DFT (PBEsol) gives Al₃Cd₄CuBa₂ (space group P-4m2, tetragonal) a DOS near E_F (about ±0.2 eV) of 0.485 states/eV per atom. MS-B86bl gives SrPdAgAsSb (space group P4/nmm) a formation energy per atom of -0.6 eV per atom.